DFT results

With PBEsol+D3(BJ), we obtain for Mg3SnS4 in P4/mmm, #123 (strained +5.4% in shear between [100] and [001]) a calculated band gap of 0.00 eV.